DFT results

formula, symmetry, system, method, remark, result
LaHgGa, P63/mmc, -, PBEsol, -, mean density of states in a window of roughly ±0.2 eV centred on EF 0.789 states/eV per atom
Y2SiSe, No. 166, -, PBEsol, -, mean density of states in a window of roughly ±0.2 eV centred on EF 0.263 states/eV per atom; mean Fermi speed 4.645 10⁵ m/s; G_VRH 41.96 GPa; isotropic Young's modulus in the Voigt–Reuss–Hill (VRH) scheme 105.7 GPa; elastic stiffness coefficient c11 119.2 GPa; elastic stiffness coefficient c12 44.31 GPa
Au2CuSn4, No. 12, (010) in-plane biaxial strain of +4.5%, LDA, -, mean density of states in a window of roughly ±0.2 eV centred on EF 0.393 states/eV per atom
FeRh4AuGa2, P4/mmm, -1.5% biaxial strain in the (001) plane, HSE06, -, mean density of states in a window of roughly ±0.2 eV centred on EF 0.408 states/eV per atom; spin polarisation in the vicinity of the Fermi level -17.62 %; largest on-site spin moment 3.631 μ_B
Ti5Co4Ag, No. 123, +1% strain applied along the [110] axis, PBEsol, doubtful, mean density of states in a window of roughly ±0.2 eV centred on EF 1.197 states/eV per atom; largest on-site spin moment 0.604 μ_B; E_strained − E_unstrained 0.519 meV atom⁻¹
TaFeRh6, No. 123, -, PBEsol, -, mean density of states in a window of roughly ±0.2 eV centred on EF 0.728 states/eV per atom; spin polarisation in the vicinity of the Fermi level 16.56 %; largest on-site spin moment 2.942 μ_B
rock-salt YTe, Fm-3m, -, LDA, -, mean density of states in a window of roughly ±0.2 eV centred on EF 0.543 states/eV per atom; mean Fermi speed 8.180 10⁵ m/s
Ni2AgAl4, I4mm, -, PBEsol, -, mean density of states in a window of roughly ±0.2 eV centred on EF 0.229 states/eV per atom